We ran r2SCAN on Sr substituting for Y in Y2Mo2O7 in Fd-3m (1 in 8) and found that its density of states within about 0.4 eV of the Fermi level is 0.235 states/eV per atom, its spin polarisation near the Fermi level is 99.94 %, its net spin moment of the cell is 15 μB and its largest spin moment on one atom is 1.309 μB.
We ran r2SCAN on Cu1 Hf5 Pb3 in No. 193 and found that its density of states within about 0.4 eV of the Fermi level is 0.680 states/eV per atom.
We ran HSE06 on the neutral point defect V_{Au} in Au1 Mg3 N1 in No. 221 (calculated in a cell of 40 atoms) and found that its density of states within about 0.4 eV of the Fermi level is 0.269 states/eV per atom.
When Pt5 Ti3 in No. 123 is calculated with rSCAN, the density of states within about 0.4 eV of the Fermi level is 0.536 states/eV per atom.
We ran r2SCAN on the point defect As_{Bi} in Bi1 Mg3 Rh3 in No. 166 (site fraction 1/4) and found that its density of states within about 0.4 eV of the Fermi level is 0.408 states/eV per atom.
We ran PBEsol on Al6 Cu1 Ni3 Pt2 in No. 8 and found that its density of states within about 0.4 eV of the Fermi level is 0.310 states/eV per atom.
When a neutral Cu vacancy (site 3 of 3) in CaAg2Cu9 in C2/m (36-atom cell) is calculated with PBEsol, the density of states within about 0.4 eV of the Fermi level is 0.330 states/eV per atom.
We ran r2SCAN on the point defect Ga_{Ge} in Ca1 Cu2 Ge2 Sc1 in No. 164 (Ga doping level: 25%) and found that its density of states within about 0.4 eV of the Fermi level is 0.346 states/eV per atom.
We ran r2SCAN on 1T-PdSe₂ in No. 164 and found that its density of states within about 0.4 eV of the Fermi level is 0.370 states/eV per atom.
We ran mBEEF on K2 O6 Sn1 Ta1 in No. 225 and found that its density of states within about 0.4 eV of the Fermi level is 0.515 states/eV per atom.
When Au2 Cu1 Zn4 in No. 166 is calculated with PBEsol (remark: doubtful), the density of states within about 0.4 eV of the Fermi level is 0.253 states/eV per atom.
We ran rVV10 on the neutral point defect Se_{S} (site 3 of 3) in Pt5 S3 Se6 Te1 in No. 156 (calculated in a cell of 45 atoms) and found that its density of states within about 0.4 eV of the Fermi level is 0.304 states/eV per atom.
When Sr substituting for Ba (next to 2 Ag and 10 Ga) in Ba2AgGa3 in Fmmm (1 in 8) is calculated with r2SCAN, the density of states within about 0.4 eV of the Fermi level is 0.625 states/eV per atom.
When Ga substituting for Sb (site 1 of 2) in MnCoSb in Fm-3m (1 in 8) is calculated with r2SCAN, the density of states within about 0.4 eV of the Fermi level is 0.453 states/eV per atom, the spin polarisation near the Fermi level is 11.47 %, the net spin moment of the cell is 33.88 μB and the largest spin moment on one atom is 3.987 μB.
We ran HSE06 on Cu10 Ga13 Sc2 Si1 in No. 8 and found that its density of states within about 0.4 eV of the Fermi level is 0.209 states/eV per atom.
We ran HSE06 on a neutral Zr vacancy (12-fold site) in Zr4O in Pm-3m (40-atom cell) and found that its density of states within about 0.4 eV of the Fermi level is 0.562 states/eV per atom.
We ran LDA on the neutral point defect Au_{Ir} in Au1 Ir2 Zn3 in No. 65 (calculated in a cell of 24 atoms) and found that its density of states within about 0.4 eV of the Fermi level is 0.279 states/eV per atom.
We ran rVV10 on a neutral Hf-on-Zr antisite (site 2 of 2) in HfZr2TaSe8 in P2/m (24-atom cell) and found that its density of states within about 0.4 eV of the Fermi level is 0.323 states/eV per atom.
When the neutral point defect V_{S} (site 1 of 3) in a sheet of Nb2 Pt1 S6 (calculated in a cell of 27 atoms) is calculated with PBEsol, the density of states within about 0.4 eV of the Fermi level is 0.280 states/eV per atom.
When the neutral point defect Inᵢ in In5 Pd1 Zr1 in No. 123 (calculated in a cell of 28 atoms) is calculated with LDA, the density of states within about 0.4 eV of the Fermi level is 0.511 states/eV per atom.
When the point defect S_{N} in In1 N2 Zr3 in No. 194 (site fraction 1/12) is calculated with HSE06, the density of states within about 0.4 eV of the Fermi level is 0.346 states/eV per atom.
We ran r2SCAN on Ti substituting for Sc in LaScZn4 in F-43m (1 in 4) and found that its density of states within about 0.4 eV of the Fermi level is 0.605 states/eV per atom, its spin polarisation near the Fermi level is 11.22 %, its net spin moment of the cell is 2.874 μB and its largest spin moment on one atom is 1.852 μB.
We ran r²SCAN-L on PtAgCu5Al in R3m and found that its density of states within about 0.4 eV of the Fermi level is 0.348 states/eV per atom.
We ran PBEsol on Ag4 Pt4 Sc3 Y1 in No. 8 and found that its density of states within about 0.4 eV of the Fermi level is 0.504 states/eV per atom and its energy of mixing from YPtAg and ScPtAg in the Cmcm structure is 11.58 meV/atom.